Computed values

* WVC2 [Pmm2], carbon-site boron (B_C) (next to 4 V and 2 W), x_B = 25%: optB86b-vdW DOS within ~0.4 eV of E_F 0.808 states/eV per atom
* Cd2Mg2S3Se [Pmm2], Bi substituting for Mg (next to 4 S), 25% Bi: PBEsol+D3(BJ) (remark: doubtful) net μ_spin per cell 0.359 Bohr magnetons, largest local magnetic moment (spin contribution) 0.190 Bohr magnetons
* BaCoNiAs2 [I-4m2]: DFT (PBE) magnetization M 0.26 μ_B/atom
* Ni2GeSi [Pmc21], (010) surface, 16.9 Å film: PET-OMat-S (machine-learned potential) specific surface energy 1.78 J/m²
* (001)-oriented B31 NiSi surface, 5.5 Å thick: vdW-DF-cx work function 4.44 eV; vs lab value: NiSi (Pnma): work function 4.84 eV
* Mg2SnSiN4 [I-4], neutral antisite tin on the silicon sublattice (Sn_Si), cell size N_atoms = 40: PBE0@PBE calculated largest spacing between adjacent energy levels near the Fermi level 3.809 eV, calculated HOMO-LUMO gap 3.809 eV
* (10-10)-oriented wurtzite Si0.5Ge0.5 surface [P6_3mc], H-terminated 6.8 Å slab: HSE06@PBE calculated minimum direct band gap 1.730 eV
* (110)-oriented Cs3BrI2 surface [P4/mmm], 12.5 Å thick: RPBE calculated minimum direct band gap 3.791 eV
* HfSnSe2Te2 [Pm], sheet, 2 layers: r2SCAN+D3(BJ) (remark: doubtful) work function 5.52 eV
* HfSnS2Se2 [C2/m], free-standing 2D crystal, thickness of 2 layers: PBE+D3(BJ) DOS within ~0.2 eV of E_F 0.159 states/eV per atom
* ordered Al0.25Ga0.75P [P-43m]: DFT (PBEsol) isotropic aggregate V_P 6.436 km s⁻¹, speed of sound (shear waves, polycrystal) 3.711 km s⁻¹, elastic-constant Debye temperature T_D 450.6 K
* NbV2Si6 [C222], (001) surface, 12.9 Å film: DFT (PBE) work function 4.22 eV